Simulation summary

[HSE06 ΔSCF on r2SCAN+rVV10 geometries] α-cristobalite SiO2(101) surface with 2.4 OSi(CH3)3 and 2.4 OH groups per nm², O atom (in a molecule with no bond to the surface; bonded to C; accepting an H bond from O) of intact adsorbed tBuCOOH, coverage 0.61 per nm² (remark: its lab check passed, but had no case like this; one of several forms of this termination; at best metastable, as a reacted form is lower): O 1s binding energy (referenced to the vacuum level of the adsorbate-free surface, calibrated to one measured line) = 536.91 eV, XPS chemical shift of O 1s from the substrate component = -0.31 eV
[r2SCAN ΔSCF on r2SCAN+rVV10 geometries] bare (0001) surface of α-Al2O3, O atom (bonded to C and Ti) of intact adsorbed Ti(OMe)4, coverage 0.73 per nm² (remark: its lab check passed, but had no case like this): O 1s binding energy (referenced to the vacuum level of the adsorbate-free surface, calibrated to one measured line) = 536.40 eV, XPS chemical shift of O 1s from the substrate component = 1.06 eV, O 1s XPS shift due to initial-state effects, measured from the substrate's own peak = 1.41 eV, final-state term of ΔEB(O 1s) relative to the substrate peak = -0.35 eV